gas-phase dissociation Ru(CO)4(CNMe)⁺ → Ru(CO)3(CNMe)⁺ + CO, CNMe: methyl isocyanide / ωB97M-V//ωB97X-D3(BJ) (remark: not checked against measurements; far from the other functionals) / dissociation energy at 0 K: 1.00 eV
gas-phase dissociation GeHMeCl2⁺ → GeMeCl2 + H⁺ / ωB97M-V//ωB97X-D3(BJ) (remark: not checked against measurements) / dissociation energy at 0 K: 6.28 eV
the gas-phase dissociation BI⁻ → B + I⁻ / ωB97M-V//ωB97X-D3(BJ) (remark: not checked against measurements) / dissociation energy at 0 K: 0.98 eV
gas-phase dissociation Si(CH2SiMe3)Cl3⁻ → SiCl3 + CH2SiMe3⁻ / ωB97M-V//ωB97X-D3(BJ) (remark: not checked against measurements) / dissociation energy at 0 K: 3.56 eV
gas-phase dissociation WOCl4(SMe2)⁻ → WOCl3(SMe2)⁻ + Cl / ωB97M-V//ωB97X-D3(BJ) (remark: not checked against measurements; far from the other functionals) / dissociation energy at 0 K: 3.84 eV
the gas-phase dissociation LuOF⁺ → LuO⁺ + F / ωB97M-V//ωB97X-D3(BJ) (remark: not checked against measurements) / dissociation energy at 0 K: 4.14 eV
the gas-phase dissociation RhOCl⁺ → RhO + Cl⁺ / ωB97M-V//ωB97X-D3(BJ) (remark: not checked against measurements; a ground state's spin is unsure) / dissociation energy at 0 K: 6.17 eV
gas-phase reaction GeHBr₂⁻ → GeHBr + Br⁻ / ωB97M-V//ωB97X-D3(BJ) (remark: not checked against measurements) / dissociation energy at 0 K: 1.82 eV